Computed values

| Formula | Case | Functional | Remark | Log10 of the forward rate constant in s⁻¹ (200 °C) | Log10 of the forward rate constant in s⁻¹ (300 °C) | Log10 of the forward rate constant in s⁻¹ (400 °C) | Log10 of the backward rate constant in s⁻¹ (300 °C, per site at unit coverages) |
|---|---|---|---|---|---|---|---|
| the reaction N2H4* → NH2NH* + H* on Mo(110) precovered with 2.3 (Cp) per nm² | 1.75 nm² cell | harmonic transition-state theory on RPBE//rev-vdW-DF2 | the barrier may be too high, as the path starts above the reactants' lowest state | 6.4 | 7.5 | 8.3 | -4.3 |
| surface reaction CH$_{3}$C(CH$_{2}$)C(CH$_{2}$)CH$_{2}$_ads → CH$_{3}$C(CH)C(CH$_{2}$)CH$_{2}$_ads + H_ads on single-crystal Ru(10$\bar{1}$5) | - | harmonic transition-state theory on optB88-vdW//rev-vdW-DF2 | the same calculation in rev-vdW-DF2 missed its lab check on barriers | 7.3 | 8.3 | 9.0 | 6.4 |